Calculated properties

With transition-state theory on r²SCAN+rVV10, we obtain for the reaction O-H* + HfCl4 → O-HfCl3* + HCl at a full inhibitor layer of HCOOH (bound by HCOOH + OH* → CHO2* + H2O; 4.1 per nm²), less one molecule per cell, on amorphous SiO2 surface with an OH density of 4.1 nm⁻² (1.45 nm² periodic slab, gas held at 10 Pa) (remark: not checked against measurements; one patch of a glass that a learned potential made; the slab has a lower form; with estimated vibrations) an Arrhenius activation energy for reaction from the adsorbed state (250 °C) of 0.53 eV, a log10 of the pre-exponential factor for the reaction from the adsorbed state in s⁻¹ at 250 °C of 13.1, a log10 of the rate constant from the adsorbed state in s⁻¹ at 250 °C of 8.0, a log10 of the reverse rate constant in s⁻¹ at 250 °C of 10.4, an Arrhenius activation energy for desorption of the gaseous product at 250 °C of 0.37 eV and a log10 of the attempt frequency for desorption of the volatile product in s⁻¹ at 250 °C of 15.6.

With transition-state theory on rev-vdW-DF2//r²SCAN+rVV10, we obtain for the reaction HfI4 → HfI4* (between the inhibitors) at a full inhibitor layer of (dimethylamino)trimethylsilane (bound by SiMe3(NMe2) → SiC5H14N* + ½ H2; 2.0 per nm²) on bare tungsten(110) (1.48 nm² periodic slab, gas held at 10 Pa) (remark: not checked against measurements; from a constrained structure, not a true saddle; the inhibitors move aside, over an unknown barrier; the top may be a constrained point on the way into the layer; with estimated vibrations) an Arrhenius activation energy for reaction from the adsorbed state (250 °C) of 0.21 eV, a log10 of the rate constant from the adsorbed state in s⁻¹ at 250 °C of 11.3 and a decadic logarithm of the reaction probability per incident molecule at 250 °C of -3.7.